DFT results

InS, ultrathin sheet, two layers, parallel, S over In; optB88-vdW; calculated minimum vertical band gap: 1.162 eV
Bi2Te3, ultrathin sheet, two layers, parallel, Te over Te; r2SCAN+D3(BJ); calculated minimum vertical band gap: 1.194 eV
SnZnTe2, sheet, two layers, turned 180°, Te over a hollow; HSEsol; calculated minimum vertical band gap: 1.145 eV
Sb2Te3, ultrathin sheet, two layers, parallel, Te over Te; PBE+D3; calculated minimum vertical band gap: 0.735 eV